Calculated properties

DFT (PBEsol) run on Sr3Sc2Cu2O5Se2 (space group I4/mmm), Bi substituting for Se, 1 in 4 finished: energy of substitution = 2.36 eV
DFT (PBEsol) run on intermetallic Ti₄Mo₃ (space group No. 8) finished: incompressibility = 166 GPa
r2SCAN+rVV10 run on Ta4NiP (space group P4/mcc), (101) surface, 7.6 Å film finished: surface formation energy = 2.97 J/m2
BEEF-vdW run on alpha-SrSiO3 (space group C2/c), H substituting for O (site 4 of 5), 1 in 18 (remark: doubtful: it includes the strain energy of another functional's geometry) finished: energy of substitution = 7.05 eV
PET-OMAD-S (machine-learned potential) run on intermetallic Sc₂Au₂Zn₃ (space group No. 12) finished: wavenumber of the lowest-lying optical phonon at the Brillouin zone centre (negative if imaginary) = 64.47 cm⁻¹
rev-vdW-DF2 run on hafnium lead carbide (space group No. 194) finished: theoretical bandgap energy = 0.00 eV
vdW-DF-cx run on intermetallic Au₆AgIn₂(100) slab (space group No. 136), 8.9-Å-thick slab finished: DOS within ~0.2 eV of EF = 0.327 states/eV per atom
r2SCAN meta-GGA run on potassium scandium selenide (KScSe₂) (space group No. 166), (112̄0) facet, 3.9-Å-thick slab finished: IP = 5.39 eV
AM05 run on WAl12 (space group Im-3), Cd substituting for Al, 1 in 24 finished: DOS within ~0.4 eV of EF = 0.382 states/eV per atom
HSE12s run on vanadium tin selenide (VSn₂Se₆) (space group No. 148) (remark: not the ground state; doubtful) finished: DOS within ~0.2 eV of EF = 0.290 states/eV per atom
r2SCAN+SOC run on intermetallic MnFeGa₁₂ (space group No. 38), neutral gallium vacancy defect (next to 1 Fe, 9 Ga and 1 Mn), supercell size: 28 atoms (remark: doubtful: a label or description may not fit the structure that was computed) finished: DOS within ~0.4 eV of EF = 0.335 states/eV per atom
HSE06 hybrid DFT run on intermetallic Ti₂Ta₂Ru₃Cu(112̄0) slab (space group No. 160), 4.4-Å-thick slab (remark: doubtful: it includes the strain energy of another functional's geometry) finished: surface formation energy = 2.35 J/m2
r2SCAN meta-GGA run on CrFeRh4Ga2 (space group P4/mmm), Ir substituting for Rh, 1 in 16 finished: energy of substitution = 0.30 eV
r2SCAN meta-GGA run on palladium nickel germanide (PdNiGe) (space group No. 129), substitutional lead on the nickel site, 1/8 substitution finished: energy of substitution = 4.48 eV
PBEsol+DMFT run on Fe2Co2Pd (space group I4/mmm) finished: theoretical bandgap energy = 0.00 eV
DFT (PBEsol) run on MgCo2V2O8 (space group C2/m), Ge substituting for V, 1 in 4 finished: DOS within ~0.4 eV of EF = 0.497 states/eV per atom, spin polarization near the Fermi level = -72.44 %, cell spin magnetic moment = 12.99 Bohr magnetons, largest local spin magnetic moment μ_spin = 2.631 Bohr magnetons